Formula & Symmetry & Case & Functional & Remark & Result \\
\hline
SnCsSb & C2/m & neutral cesium vacancy (V$_{\mathrm{Cs}}$), 36-atom cell, chemical potentials of the pure elements & HSE06 hybrid DFT & doubtful: it includes the strain energy of another functional's geometry & defect formation energy 1.5 eV \\
CaInGe & P63/mmc & Ta substituting for Ca (next to 6 Ge), 6.25% Ta & r2SCAN meta-GGA & - & average DOS within approximately ±0.4 eV of the Fermi level 0.277 states/eV per atom \\
γ2-Mn5Al8 & R3m & Mg substituting for Al (next to 9 Al and 3 Mn), 1 in 16 & PBEsol+DMFT & - & largest long-lived d-shell local moment in the paramagnetic state 2.800 μB; instantaneous d-shell moment (maximum over sites) 3.152 μB \\
CrInO$_2$(11$\bar{2}$0) surface & R$\bar{3}$m & 7.5 Å thick layer & DFT (PBEsol) & - & vacuum work function 4.1 eV \\
Ta2Mo2C3 & C2/m & (001) surface, 15.6 Å film & DFT (PBEsol) & - & surface energy 2.6 J/m2 \\
D019 SnFe$_3$ & P6$_3$/mmc & - & PBEsol+DMFT & - & largest long-lived d-shell local moment in the paramagnetic state 1.896 μB; instantaneous d-shell moment (maximum over sites) 2.385 μB \\
TaNb3Pt12 & Fmm2 & - & HSE06 hybrid DFT & doubtful: it includes the strain energy of another functional's geometry & enthalpy of formation -0.8 eV per atom \\
Ta3Nb3S8 & Pm & - & rMS-RPBEl & doubtful: it includes the strain energy of another functional's geometry & enthalpy of formation -1.0 eV per atom \\
Ni$_6$PtCo$_2$ & C2/m & - & DFT (PBEsol) & - & mean Co–neighbor distance (12 nearest neighbors) 2.498 angstrom \\
YbLiO$_2$ & - & (001) slab, around 7 Å in thickness & WC & - & vacuum work function 3.7 eV \\
FeLa$_2$LiO$_6$ & R$\bar{3}$ & fluorine replacing oxygen (F$_{\mathrm{O}}$), 1 out of 24 & DFT (PBEsol) & not the ground state & net μ$_{spin}$ per cell 11 μB; largest local magnetic moment (spin contribution) 2.097 μB \\
PbMgSe$_2$(11$\bar{2}$0) surface & R3m & 6.0 Å thick layer & mBEEF & - & ionization potential (IP) 5.4 eV \\
Cd3Hg4ZnTe8 & Pm & neutral Te-on-Hg antisite (site 2 of 4), 32-atom cell, from the pure elements & SCAN+rVV10 & doubtful: it includes the strain energy of another functional's geometry & defect formation energy 1.4 eV \\
Pt$_5$P$_2$ & C2/c & - & r²SCAN+SOC & - & average DOS within approximately ±0.4 eV of the Fermi level 0.400 states/eV per atom \\
ZnRh$_2$Ir & I$\bar{4}$m2 & - & rev-vdW-DF2 & - & average DOS within approximately ±0.2 eV of the Fermi level 0.684 states/eV per atom; Fermi-surface average of v$_F$ 3.598 10⁵ m/s \\
AsP & R$\bar{3}$m & - & vdW-DF3-opt2 & - & average DOS within approximately ±0.2 eV of the Fermi level 0.129 states/eV per atom \\